Simulation summary

GaSb doped to 10^18.87 cm⁻³ with beryllium and grown at 680 °C with the anion chemical potential a fraction 0.8 of the way from the anion-poor to the anion-rich limit / VASP (PBEsol with hybrid band edges) / log₁₀ of the free-hole density nh in cm⁻³: 18.88 / compensating charge density (log10 of the value in cm⁻³): 15.65 / log₁₀(solubility/cm⁻³): 20.02 / chemical-potential supersaturation: -0.487 eV
Ni₂SbTe₂ in P6₃/mmc / r²SCAN / formation energy per atom: -0.27 eV atom⁻¹